Relaxed structures from a DFT study of Hg on Si's site in SiC (P63mc); 4H polytype, on the hexagonal site of Si

They can include metastable forms, forms that only their symmetry keeps from distorting, and reference structures, such as a clean host or a free molecule. Many lattices were held, and may come from another functional. Learned potentials proposed many of the starting structures, and made any amorphous part.

A supercell with the defect (80 C, 1 Hg and 79 Si atoms, charge -1, net moment 1 μB), relaxed in HSE06:
160
Lattice="-6.1558 10.6622 0 7.6948 -2.6655 -10.0772 -12.3116 -5.3311 0" pbc="T T T"
Si -4.62 2.67 -10.035
Si -1.538 2.676 -10.032
Si -3.074 5.329 -10.028
C -6.158 -5.331 -8.192
C -3.074 -5.332 -8.193
C -7.695 -2.666 -8.189
C -4.615 -2.662 -8.192
C -1.536 -2.663 -8.193
C 1.539 -2.663 -8.186
C 4.615 -2.668 -8.194
C -9.235 0 -8.187
C -6.164 0.001 -8.196
C -3.074 0.008 -8.198
C 0 0.003 -8.187
C 3.071 0.003 -8.198
C -10.775 2.666 -8.188
C -7.699 2.658 -8.196
C 1.542 2.665 -8.183
C -6.148 5.333 -8.198
C 0 5.332 -8.185
C -4.641 2.653 -8.144
C -1.514 2.657 -8.142
C -3.075 5.359 -8.141
Si -4.618 -6.219 -7.557
Si -6.157 -3.554 -7.561
Si -3.074 -3.554 -7.566
Si 0 -3.556 -7.561
Si -7.696 -0.89 -7.559
Si -4.617 -0.875 -7.579
Si -1.541 -0.885 -7.562
Si 1.534 -0.889 -7.559
Si 4.604 -0.894 -7.574
Si -9.237 1.778 -7.558
Si 3.079 1.776 -7.558
Si -7.682 4.434 -7.577
Si 1.537 4.442 -7.556
Si -0.003 7.11 -7.557
Si -6.167 1.771 -7.544
Si -3.078 1.782 -7.549
Si 0.009 1.773 -7.537
Si -4.614 4.441 -7.549
Si -1.538 4.444 -7.544
Si -3.08 7.118 -7.537
C -7.725 -6.233 -5.705
C -9.235 -3.556 -5.661
C -6.16 -3.556 -5.67
C -3.073 -3.554 -5.676
C -10.773 -0.888 -5.659
C -7.697 -0.891 -5.662
C -4.618 -0.864 -5.699
C -1.543 -0.888 -5.664
C 1.527 -0.891 -5.664
C -12.315 1.781 -5.66
C -9.237 1.779 -5.662
C -6.163 1.77 -5.653
C -3.074 1.78 -5.654
C -10.775 4.446 -5.666
C -7.669 4.427 -5.705
C -4.612 4.441 -5.655
C -6.158 7.105 -5.664
C 0.007 1.773 -5.645
C -1.534 4.446 -5.65
C -3.085 7.111 -5.649
Si -6.19 -5.347 -5.054
Si -4.613 -2.647 -5.086
Si -9.204 5.319 -5.07
Si -10.768 -2.665 -5.032
Si -7.692 -2.669 -5.037
Si -1.54 -2.667 -5.04
Si -12.308 0.006 -5.034
Si -9.233 0.003 -5.038
Si -6.156 -0.001 -5.043
Si -3.079 0.006 -5.041
Si -0.005 -0.002 -5.033
Si 3.069 -0.006 -5.041
Si -10.775 2.676 -5.037
Si -7.693 2.667 -5.044
Si -4.618 2.664 -5.038
Si -1.534 2.669 -5.034
Si -6.149 5.326 -5.04
Si -3.075 5.332 -5.034
Si -4.622 7.997 -5.035
Si -1.548 8 -5.037
C -4.599 -2.395 -3.264
C -12.552 5.21 -3.252
C -8.992 5.231 -3.262
C -9.291 -5.332 -3.151
C -6.161 0.014 -3.152
C -7.677 2.649 -3.152
C -7.688 7.996 -3.15
C -10.774 -2.663 -3.144
C -7.7 -2.672 -3.148
C -12.303 0.006 -3.146
C -9.234 0.002 -3.148
C -3.063 0.032 -3.149
C -0.017 -0.001 -3.145
C -13.876 2.63 -3.148
C -10.776 2.679 -3.147
C -4.612 2.662 -3.147
C -1.53 2.676 -3.145
C -6.104 5.33 -3.149
C -3.066 5.319 -3.145
C -4.623 7.993 -3.147
Si -7.735 -4.469 -2.531
Si -10.795 -4.444 -2.52
Si -12.306 -1.768 -2.519
Si -9.233 -1.777 -2.519
Si -6.171 -1.768 -2.511
Si -3.053 -1.749 -2.517
Si -13.852 0.877 -2.52
Si -10.769 0.902 -2.52
Si -7.696 0.888 -2.517
Si -4.613 0.889 -2.519
Si -1.537 0.904 -2.518
Si -12.351 3.549 -2.532
Si -15.398 3.552 -2.526
Si -9.214 3.553 -2.525
Si -6.146 3.557 -2.522
Si -3.075 3.551 -2.519
Hg -10.784 6.18 -2.501
Si -7.65 6.21 -2.526
Si -4.594 6.217 -2.519
Si -6.157 8.885 -2.517
C -10.777 -4.442 -0.623
C -12.309 -1.774 -0.624
C -9.231 -1.775 -0.624
C -6.148 -1.779 -0.62
C -13.849 0.888 -0.623
C -10.769 0.895 -0.624
C -7.692 0.891 -0.622
C -4.616 0.888 -0.623
C -1.539 0.891 -0.622
C -15.393 3.552 -0.629
C -12.316 3.562 -0.625
C -9.229 3.568 -0.625
C -6.155 3.556 -0.626
C -3.077 3.554 -0.623
C -13.854 6.214 -0.625
C -7.69 6.218 -0.622
C -4.612 6.22 -0.621
C -9.234 8.884 -0.622
C -6.156 8.885 -0.621
C -10.774 6.227 -0.342
Si -10.772 -2.666 -0.004
Si -7.689 -2.672 -0.009
Si -12.309 0.004 -0.004
Si -9.233 0.002 -0.004
Si -6.154 -0.003 0
Si -3.079 -0.005 -0.003
Si -0.002 -0.001 0
Si -13.851 2.67 -0.008
Si -10.773 2.681 -0.013
Si -7.698 2.672 -0.003
Si -4.62 2.666 -0.006
Si -1.538 2.667 -0.001
Si -15.39 5.328 -0.007
Si -6.157 5.332 0
Si -3.076 5.331 -0.001
Si -7.698 7.992 -0.003
Si -4.617 7.996 -0.002
